Simulation summary

monoclinic HfO2 (P21/c, no. 14), (Sc(Hf) + Sc(Hf)) complex, charge -1, spin 1/2, about C1 symmetry, nucleus: Sc with 7 O at 2.06 to 2.33 Å, part of the defect, 2.17 Å from the atom with the most spin by PBEsol on HSE06 geometries (remark: this charge is never the stable one) -> local spin population from Voronoi analysis -0.009 electrons